Computed values

r2SCAN meta-GGA run on Sc4Ge3 (I-43d) finished: volume-specific absorption cross-section σ_abs/V of a small sphere in H₂O (400–700 nm) = 15 μm²/μm³, volume-specific absorption cross-section σ_abs/V of a small sphere in H₂O (700–1350 nm) = 4.6 μm²/μm³
r2SCAN meta-GGA run on Y3Cu4Au2 (C2/m) finished: formation enthalpy = -0.48 eV atom⁻¹
r2SCAN+U run on CrPaAsO6 (P-31c) finished: formation enthalpy = -2.33 eV atom⁻¹
r2SCAN meta-GGA run on TiV4Cr (P21/m) finished: μ_Cr = -2.28 μ_B